- CeNiGe3 in I4mm, #107: DFT-LDA max. atomic moment 0.56 μB, Js 0.08 T, Fermi-level spin polarization magnitude 80 %, energy of the lowest non-ferromagnetic order relative to the ferromagnetic state 5 meV per magnetic atom
- CrTi3O8 in Cmmm, #65: hybrid DFT (HSE06) max. atomic moment 1.70 μB, Js 0.00 T, energy of the lowest non-ferromagnetic order relative to the ferromagnetic state -2 meV per magnetic atom
- LaCo12B6 in R-3m, #166: DFT (r2SCAN) max. atomic moment 1.34 μB, Js 0.59 T, Fermi-level spin polarization magnitude 26 %, energy of the lowest non-ferromagnetic order relative to the ferromagnetic state 11 meV per magnetic atom; vs experiment: ordered moment = 0.55 μB (for Co, 2 K, 18g site, conical structure, neutron diffraction), saturation moment per atom = 0.285 μB (5 K, at 5 T)
- TaFeGe in Pnma, #62: DFT (r2SCAN) max. atomic moment 2.51 μB, Js 0.00 T, Fermi-level spin polarization magnitude 0.00 %, energy of the lowest non-ferromagnetic order relative to the ferromagnetic state -43 meV per magnetic atom